Calculated properties

hexagonal LiAg₃ (10-10) surface (P6₃/mmc), t_film = 9.8 Å by GGA-PBEsol → surface energy 1.00 J/m²